DFT results

[r2SCAN meta-GGA] tetragonal Mo3P in I-42m, No. 121, Se on the P site (Se_P), 12.5% Se doping: a-axis lattice constant = 9.822 Å, lattice constant c = 4.834 Å, average distance from the dopant site to its 8 nearest neighbors = 2.540 Å, atomic volume change ΔΩ/Ω0 = 0.820 %
[DFT (PBEsol)] Sn4SeTe3 in P2/c: a-axis lattice constant = 7.593 Å, cell length b = 8.766 Å, lattice constant c = 7.603 Å, mass per unit volume = 6.520 g/cm3, average distance from each atom to its closest neighbor = 3.043 Å, angle between the a and c axes of the conventional cell = 109.5 degrees
[r2SCAN meta-GGA] TaMo2 in P-3m1, Mn substituting for Mo (next to 2 Mo and 6 Ta), 1 in 24: a-axis lattice constant = 4.501 Å, lattice constant c = 5.534 Å, average distance from the dopant site to its 8 nearest neighbors = 2.725 Å, atomic volume change ΔΩ/Ω0 = -0.783 %
[r2SCAN meta-GGA] cubic V6MoAl in Pm-3, No. 200, Sn on the Al site (Sn_Al), 1-in-4 replacement: a-axis lattice constant = 4.816 Å, average distance from the dopant site to its 12 nearest neighbors = 2.753 Å, atomic volume change ΔΩ/Ω0 = 1.245 %
[r2SCAN meta-GGA] triclinic ordered InP0.5Sb0.5 in P1, No. 1, S on the Sb site (S_Sb) (site 2 of 2), 1-in-9 replacement: a-axis lattice constant = 6.214 Å, cell length b = 7.562 Å, lattice constant c = 8.806 Å, average distance from the dopant site to its 4 nearest neighbors = 2.701 Å, atomic volume change ΔΩ/Ω0 = -0.641 %
[DFT (PBEsol)] rhombohedral Cu2Sb3 in R-3c, No. 167: a-axis lattice constant = 6.996 Å, lattice constant c = 14.89 Å, mass per unit volume = 7.772 g/cm3, average distance from each atom to its closest neighbor = 2.573 Å, shortest interatomic distance d_min = 2.528 Å
[r2SCAN+D3(BJ)] Ti2Cl3I3 in Amm2 (remark: doubtful: the cell's symmetry or starting geometry may have kept it from a lower structure): a-axis lattice constant = 5.999 Å, cell length b = 11.77 Å, lattice constant c = 6.981 Å
[r2SCAN meta-GGA] hexagonal V2GaC in P6_3/mmc, No. 194, Ir on the Ga site (Ir_Ga), 25% Ir doping: a-axis lattice constant = 2.891 Å, lattice constant c = 12.87 Å, average distance from the dopant site to its 12 nearest neighbors = 2.784 Å, atomic volume change ΔΩ/Ω0 = -1.153 %
[r2SCAN meta-GGA] triclinic MgCu3Zn9 in P-1, No. 2: a-axis lattice constant = 4.986 Å, cell length b = 6.477 Å, lattice constant c = 6.584 Å
[r2SCAN meta-GGA] monoclinic PdNiSn in P2_1/m, No. 11: a-axis lattice constant = 3.925 Å, cell length b = 3.784 Å, lattice constant c = 6.387 Å, mass per unit volume = 10.06 g/cm3, average distance from each atom to its closest neighbor = 2.605 Å, average distance from Sn to its 9 nearest neighbors = 2.665 Å
[r2SCAN meta-GGA] orthorhombic Sr2Pt3AgSb4 in C222, No. 21: a-axis lattice constant = 6.619 Å, cell length b = 6.625 Å, lattice constant c = 10.89 Å
[HSE06 hybrid DFT] orthorhombic RbAlS2 in Ama2, No. 40, I on the S site (I_S) (5-fold site), 1-in-16 replacement: a-axis lattice constant = 5.741 Å, cell length b = 12.65 Å, lattice constant c = 7.376 Å, average distance from the dopant site to its 2 nearest neighbors = 3.464 Å, atomic volume change ΔΩ/Ω0 = 3.001 %